Simulation summary

Task: estimate the GGA-PBEsol result for ordered InP0.25As0.75 (100) [No. 31] (6.4 Å film).
Answer: electron affinity 4.6 eV

Task: estimate the GGA-PBEsol result for the (010) surface of IrF4 (iridium tetrafluoride) [No. 43] (11.9 Å film).
Answer: electron affinity 7.3 eV

Q: What does SCAN+rVV10 give for AlGa2InS6 (001) [No. 15] (12.4 Å film)?
A: The electron affinity is 4.7 eV.

Q: What does GGA-PBEsol give for TlAsSe3 (100) [No. 4] (19.1 Å film)?
A: The electron affinity is 3.9 eV.

Task: estimate the HSE06@PBE result for the (11-20) surface of PbCdSTe [R3m] (4.2 Å film).
Answer: electron affinity 3.2 eV

Q: What does MGGAC give for a 2D slab of HfP2O6F2 [No. 164] (1 layer)?
A: The electron affinity is 2.8 eV.

Q: What does TASK give for InCuSrS3 (001) [No. 11] (8.1 Å film)?
A: The electron affinity is 3.3 eV.

Task: estimate the WC result for the (001) surface of CoPTe [P213] (5.8 Å film).
Answer: electron affinity 4.6 eV

Q: What does r2SCAN+rVV10 give for the (001) surface of Pb2PdCl6 [P21/c] (8.1 Å film)?
A: The electron affinity is 4.9 eV.

Task: estimate the HSE result for Pb substituting for Al in a sheet of AlCl3 (1 in 8).
Answer: electron affinity 6.5 eV

Task: estimate the HSE result for the (010) surface of RbVCl6 [C2/m] (13.8 Å film).
Answer: electron affinity 6.1 eV

Task: estimate the MS-B86bl result for CdC4N2H4Cl2 (100) [No. 12] (5.8 Å film).
Answer: electron affinity 3.8 eV

Task: estimate the r²SCAN result for the (010) surface of Ba2InPbP [P21/m] (9.5 Å film).
Answer: electron affinity 3.1 eV

Task: estimate the PBEsol+D3 result for a 2D slab of ordered SnS0.4Se1.6 [No. 12] (2 layers).
Answer: electron affinity 5.2 eV

Q: What does GGA-PBEsol give for ordered GaP0.8As0.2 (100) [No. 119] (3.9 Å film)?
A: The electron affinity is 3.8 eV.

Task: estimate the GGA-PBEsol result for VZnInF6 (11-20) [No. 149] (10.7 Å film).
Answer: electron affinity 4.6 eV